Calculated properties

| Crystal | Space group | System | experimental value | Theory | Remark | Result |
|---|---|---|---|---|---|---|
| Ba2LaNbO6 | C2/m | titanium substituting for lanthanum, 1 in every 4 substituted | - | PBEsol | doubtful: the moment doesn't fit the electron count, so bands are partly filled on this k-mesh | net spin moment of the cell 0.778 μB; largest spin moment on one atom 0.345 μB |
| ZrSSe | P3m1 | sheet, 1L nanosheet | - | PBE+D3(BJ) | - | cleavage energy 0.42 J/m² |
| CoCuAl2 | Pmn21 | - | - | EAM (force field) | doubtful: it relaxed to a cell whose proportions differ from the given one's by over 8% | bulk modulus 68 GPa |
| FePd | R-3m | (10-10) face, 4.7 Å slab | - | PBE | - | mean distance to the nearest neighbour 2.490 Å; distance between the film's outermost nuclei 3.551 Å; shortest distance between two atoms 2.372 Å |
| ordered In0.5Ga0.5As | Cm | sulfur substituting for arsenic (site 6 of 6), x_S = 16.7% | - | r²SCAN | - | calculated gap between filled and empty levels 0.000 eV |
| BN | P-6m2 | neutral fluorine interstitial, N-rich environment, 36 atoms per supercell | - | rev-vdW-DF2 | - | defect formation energy 0.18 eV |
| Si5C3Ge2 | P3m1 | neutral Si-on-C antisite (site 2 of 3), 30-atom cell, from the pure elements | - | PET-MAD-S 1.6 (machine-learned potential) | - | defect formation energy 1.26 eV |
| SnBiSbTe4 | R-3m | - | - | optB86b-vdW | - | mean electron mass 0.13 electron masses |
| CoWP | Pnma | rhenium substituting for tungsten, 1 in every 8 substituted | - | r²SCAN | - | substitution energy 0.22 eV |
| Bi4O4Cl3Br | Amm2 | sheet, 1L nanosheet | - | PBE+D3(BJ) | - | mean distance to the nearest neighbour 2.580 Å; height between the outermost atoms 5.579 Å; lattice constant a 3.876 Å; lattice constant b 7.747 Å |
| Si2CGe | P3m1 | (11-20) surface, 6.9 Å film | - | PBEsol | - | surface energy 0.51 J/m² |
| chalcopyrite CdSiAs2 | I-42d | - | band gap 1.55 eV (chalcopyrite, at Γ) | HSE06@PBE | - | calculated band gap 1.03 eV |
| 2H-SnS2 | P-3m1 | - | - | PBE+D3(BJ) | - | volume 22.4 Å³ per atom |
| Mn3Fe3Ge2 | Amm2 | neutral C interstitial, 32-atom cell | - | PBE | - | density of states within about 0.4 eV of the Fermi level 0.912 states/eV per atom; spin polarisation near the Fermi level -1.38 %; net spin moment of the cell 41.48 μB; largest spin moment on one atom 2.031 μB |
| Ga3Al2As4Sb | Cm | Pb substituting for Ga (site 1 of 3), 1 in 9 | - | HSE06 | doubtful: the step to a band edge, which was taken from another method's bands, may not hold here | calculated gap between filled and empty levels 0.000 eV |
| CoAg | P-6m2 | - | - | SevenNet-l3i5 (machine-learned potential) | - | bulk modulus 136 GPa |
| CsCl-type RbI | - | (110) face, 12.3 Å slab | RbI (Fm-3m): electron affinity 1.2 eV | PBEsol | - | electron affinity 1.77 eV |
| CaTe | - | (110) film, ≈9 Å thick, Ca → Cd substitution at the outermost Ca sites | - | PBEsol | - | electron affinity 5.30 eV |
| ordered Mg0.25Zn0.75O | Pm | neutral vacancy on the oxygen sublattice (site 1 of 4), 32-atom supercell | - | PBEsol | - | mean outward shift of the defect site's first shell of neighbours -0.142 Å; largest shift of a host atom 0.254 Å |
| cubic HfO2 | Fm-3m | - | HfO2 (phase not stated): band gap 5.68 eV | HSEsol | - | calculated band gap 5.34 eV |
| Sn2PtS3Se3 | Cm | sheet, 1L nanosheet | - | rVV10 | - | energy of formation -0.30 eV per atom |
| ordered Ge0.4Si0.6 | C2/m | magnesium substituting for silicon (site 2 of 3), 1 in every 18 substituted | - | MACE-MPA-0 (machine-learned potential) | - | substitution energy 1.15 eV |
| Cu2GaAlO4 | P-3m1 | (11-20) face, 5.8 Å slab | - | PBEsol | - | mean distance to the nearest neighbour 1.829 Å; distance between the film's outermost nuclei 4.639 Å; shortest distance between two atoms 1.771 Å |
| Cs2PbCdCl6 | P4/mmm | - | - | r²SCAN | - | energy of formation -1.75 eV per atom |
| PdNiSi2 | Pmn21 | (100) face, 5.1 Å slab | - | PBEsol | - | mean distance to the nearest neighbour 2.277 Å; distance between the film's outermost nuclei 3.399 Å; shortest distance between two atoms 2.221 Å |
| Mo3Se5Te | Cm | - | - | PET-OMAD-S+D3(BJ) (machine-learned potential) | - | shear modulus (Hill average) 43.04 GPa; Young's modulus (Hill average) 107.9 GPa; Poisson's ratio (Hill average) 0.254 |
| MoCSi | I4mm | gallium substituting for carbon, 1 in every 9 substituted | - | r²SCAN | - | substitution energy -2.17 eV |
| Mg4H2O5 | P-3m1 | sheet, 2L | - | LDA | - | ionization potential 3.85 eV |
| ordered Sn0.25Ge0.125Si0.625 | Amm2 | - | - | GFN1-xTB (tight binding) | - | shear modulus (Hill average) 30.55 GPa; Young's modulus (Hill average) 81.12 GPa; highest zone-centre vibration of the computed cell 464.6 cm⁻¹; energy of mixing from Ge3Si5 and Sn3Si5 in the Amm2 structure -72.25 meV/atom; Poisson's ratio (Hill average) 0.328; Vickers hardness (empirical estimate) 4.612 GPa |
| K2PtC2 | P-3m1 | (11-20) face, 7.8 Å slab | - | HSE06@PBE | - | calculated smallest direct gap 1.159 eV |
| Ga2O3 | R-3 | (11-20) face, 5.1 Å slab | bulk Ga2O3 (β, C2/m): smallest direct gap 4.9 eV (ARPES) | HSE06@PBE | - | calculated smallest direct gap 3.755 eV |
| hexagonal TaSi2 | - | - | - | PBE | - | density of states within about 0.2 eV of the Fermi level 0.368 states/eV per atom |